Calculated properties

Within DFT-r2SCAN, hafnium-doped GaAs (F-43m) with a dopant concentration of 6.9×10²⁰ atoms/cm³ (3.12% of the gallium replaced) (periodic neutral impurities, r2SCAN lattice of the undoped host, spin-orbit coupling neglected) (remark: not checked against measurements; dopant states pin the Fermi level, so the carrier count is an estimate) is found to have an energy of the conduction valley at L relative to the band edge (undoped host) of 0.409 eV and a change on doping in the energy of the conduction valley at L relative to the band edge of -0.009 eV.